* ordered Cu2GeSe0.5S0.5Te2 (Cm, No. 8): HSE12s (remark: doubtful: it includes the strain energy of another functional's geometry) alloy formation enthalpy from the Imm2 parent compounds Cu2GeSeTe2 and Cu2GeSTe2 1.997 meV per atom